DFT results

HfCu2Sr2Se5 (space group C2/m), substitutional Co on the Cu site (Co_Cu), 25% Co doping by SOGGA → net spin moment of the cell 2.007 μB, largest spin moment on one atom 1.769 μB